DFT results

We ran DFT (r2SCAN) on Zn₄La₃Si₄ (Immm) and found that its shear modulus is 61.2 GPa, its Young's modulus is 148 GPa, its Poisson ratio is 0.21, its density is 5.82 g/cm³, its hydrostatic bulk modulus is 85.5 GPa and its universal anisotropy index is 0.25. We ran DFT (r2SCAN) on AlZr (P4/mmm) and found that its colour CIELAB (L*) is 75, its colour CIELAB (a*) is 2, its colour CIELAB (b*) is 1 and its colour CIELAB (C*) is 2.